Computed values

RPBE on rescaled r2SCAN geometries predicts that O trapped at a vacancy of Ta in TaSi2 (space group P6222) (O next to 3 Si) (remark: not checked against measurements) has a vacancy trapping energy of interstitial oxygen neglecting zero-point energy (positive when trapping is favorable) of 1.75 eV and a vacancy trap binding energy for the oxygen interstitial (attraction positive, r2SCAN ZPVE included) of 1.75 eV.
r2SCAN ΔSCF on r2SCAN+rVV10 geometries gives a surface Zr atom (bonded to 6 O, and to O of the adsorbate; 1.4 Å below the adsorbate-free surface's top heavy atom; one of 2 alike) beside reacted dicobalt hexacarbonyl tert-butylacetylene (rearranged) on clean monoclinic ZrO$_{2}$(-111) surface (adsorbate coverage of 0.75 per nm²) (remark: its lab check passed, but had no case like this; other products may be lower; less sure for a transition metal in a compound) a ΔE$_{B}$(Zr 3d5/2) relative to the substrate line of 0.08 eV, a Zr 3d5/2 BE shift from the substrate line (initial-state part only) of 0.07 eV and a final-state contribution to the Zr 3d5/2 core-level shift relative to the substrate peak of 0.01 eV.